HISS gives a Ga dangling bond back-bonded to three As atoms near the Al2O3/In0.5Ga0.5As(110) interface (1.2 Å into the In0.5Ga0.5As from interface 1, the upper (110) face of In0.5Ga0.5As against Al2O3, total charge -1, reaction: Ga-H + H in a bond of the channel → bare Ga + H2) (remark: one path at one site in one model; the bonds that change differ from those named; not checked against measurements) an energy of the initial state relative to the neutral dangling bond alone, H2 in the gas and an electron at the conduction edge of In0.5Ga0.5As of 0.44 eV and an energy of the transition state relative to the neutral dangling bond alone, H2 in the gas and an electron at the conduction edge of In0.5Ga0.5As of 1.49 eV.